## Zn<sub>2</sub>SnGeO<sub>6</sub> [R3], biaxial ε<sub>∥</sub> = +1.5%, (10-10) plane
DFT (PBEsol) results
directionally averaged hole effective mass (harmonic mean): 2.392 m_0
E<sub>strained</sub> − E<sub>unstrained</sub>: 4.512 meV/atom
avg. in-plane stress (+ = tension): 4.808 GPa

## InAlO<sub>3</sub> [R3c]
PBE+D3(BJ) results
remark: doubtful
directionally averaged hole effective mass (harmonic mean): 2.660 m_0

## SnPbO2 [Cmc21], at 1 GPa
rev-vdW-DF2 results
directionally averaged hole effective mass (harmonic mean): 1.491 m_0

## Ba2BiTaO6 [R-3], +1.6% biaxial strain in the (0001) plane, other dimensions held
DFT (r2SCAN) results
remark: doubtful
directionally averaged hole effective mass (harmonic mean): 0.425 m_0

## LaLuNb<sub>2</sub>O<sub>8</sub> [C2]
DFT (r2SCAN) results
directionally averaged hole effective mass (harmonic mean): 1.804 m_0

## ordered GeS<sub>0.5</sub>Se<sub>0.5</sub>, two-dimensional structure
LAK results
directionally averaged hole effective mass (harmonic mean): 0.152 m_0

## MnZnS<sub>2</sub> [Cm]
PW91 results
remark: doubtful
directionally averaged hole effective mass (harmonic mean): 0.958 m_0

## Ga2PAs [P3m1]
PBEsol+D3 results
directionally averaged hole effective mass (harmonic mean): 0.165 m_0